{"formula": "ordered Ga0.2Al0.8P0.8As0.2", "sg": "No. 44", "case": "(100) face, 7.8 Å thick layer", "xc": "r2SCAN", "calculated band gap [eV]": 1.7}